{"formula": "a-In–Ga–Zn–O with cation ratio In:Ga:Zn = 4:1:1", "case": "O atom (bonded to 3 In; 3.78 Å from the defect) at an O vacancy holding two H (charge +2; as one H on metal and a hydroxyl; the missing O was bonded to 3 In and 1 Zn; nearest metals In at 2.1 Å, In at 2.3 Å, Zn at 2.3 Å, In at 2.6 Å and Ga at 3.3 Å)", "xc": "LAK on r2SCAN geometries", "remark": "such values missed their lab check; a learned potential made the glass", "quadrupole coupling C_Q of ¹⁷O [MHz]": 5.33}
{"formula": "dissociation of adsorbed CHCHCH into adsorbed CHCHC and H on Rh(100)", "xc": "harmonic transition-state theory on RPBE//rev-vdW-DF2", "log10 of the forward rate constant in s⁻¹ (200 °C)": 4.7, "log10 of the forward rate constant in s⁻¹ (300 °C)": 6.2, "log10 of the forward rate constant in s⁻¹ (400 °C)": 7.2, "log10 of the backward rate constant in s⁻¹ (300 °C, per site at unit coverages)": 7.5}
{"formula": "Si-O bond-breaking step in wet etching of a silylated oxide or low-k film by aqueous HF2⁻ (cluster model SiH(CH3)2-OSiH3)", "case": "3 additional explicit water molecules, 1 M etchant, associative mechanism", "xc": "PBE0-D3(BJ)/SMD//B3LYP-D4", "remark": "this method missed its lab check; the change with temperature is unreliable", "log10 of the Eyring rate per bond in s⁻¹ (80 °C, 1 mol/L of etchant)": -0.9}
{"formula": "RhSi", "sg": "Pnma", "case": "free-standing 0.61 nm diameter [100] nanowire, 12 atoms per repeat, as Rh6Si6, 300 K, current along the wire, by projection on atomic spheres", "xc": "DFT-r2SCAN", "remark": "magnetic here, unlike the bulk, perhaps spuriously; functionals differ widely on its moments; another spin state competes", "share of the ballistic conductance (on the undercoordinated atoms) [%]": 99.0}